DFT results

BaCdS₂ [No. 62], gap: G0W0, wavelength: 589, thickness: 500 by G0W0@r2SCAN => calculated G0W0 band gap used for the scissor correction of the spectrum 3.02 eV